Formula  Space group  System  Theory  Density of states within about 0.2 eV of the Fermi energy [states/eV per atom]
HfAgZn  -  (10-10) surface slab, thickness: approx. 13 Å, indexing: ordered cell, substitution: Cd for outermost Ag  hybrid DFT (HSE06)  0.630
tetragonal SrSnS<sub>2</sub>F  P4/nmm  (100)-oriented surface, film 5.8 angstroms in thickness  SCAN+rVV10  0.333
orthorhombic La<sub>2</sub>HfZrPt<sub>2</sub>  Ibam  (001)-oriented surface, film 9.3 angstroms in thickness  DFT (r2SCAN)  1.036
orthorhombic Mg<sub>2</sub>Si  Pnma  (001)-oriented surface, film 12.0 angstroms in thickness  EV93  0.194
monoclinic Sc<sub>2</sub>CoSi<sub>2</sub>  C2/m  (010)-oriented surface, film 7.8 angstroms in thickness  hybrid DFT (HSE06)  0.448
tetragonal Hf<sub>4</sub>MoPd  P4/mmm  (110)-oriented surface, film 9.4 angstroms in thickness  r2SCAN+SOC  1.117
Rh3BSn  P4/mbm  (100) surface, 11.4 Å film  DFT (r2SCAN)  0.408
orthorhombic TiNb<sub>2</sub>Si<sub>6</sub>  C222  (001)-oriented surface, film 13.1 angstroms in thickness  DFT (PBEsol)  0.599
SrLaPd2As2  P-3m1  (11-20) surface, 6.5 Å film  DFT (r2SCAN)  0.822
rhombohedral Co<sub>5</sub>Te<sub>6</sub>  R-3  (10-11)-oriented surface, film 10.8 angstroms in thickness  DFT (r2SCAN)  0.786
tetragonal TiTaGe  I4/mmm  (001)-oriented surface, film 14.1 angstroms in thickness  DFT (PBEsol)  0.713
monoclinic SnSeTe  C2/m  (100)-oriented surface, film 5.8 angstroms in thickness  optB86b-vdW  0.243